DFT results

compound; space group; system; method; distance between the Au-Au neighbours that the load stretches most (at 14% shear strain) [Å]; distance between the Au-Au neighbours that the load stretches most (at 17.5% shear strain) [Å]; distance between the Au-Au neighbours that the load stretches most (at 21% shear strain) [Å]; distance between the Au-Au neighbours that the load stretches most (at 24.5% shear strain) [Å]
Au; Fm-3m, #225; in shear on (110) along [1-10], other stresses relaxed; DFT (r2SCAN); 3.055; 3.095; 3.136; 3.177